{"compound": "unsupported 6-cation-layer ZrO2 (-111) slab cleaved from the monoclinic P21/c phase", "system": "1 Zr of the outermost cation layer replaced by Be, with 1 O vacancy, per 44 Å² cell, no adsorbates", "method": "LDA on r2SCAN+rVV10 geometries", "remark": "the same calculation in r2SCAN+rVV10 missed its lab check", "segregation energy from the film's middle (negative if favorable) [eV per Be]": -2.035}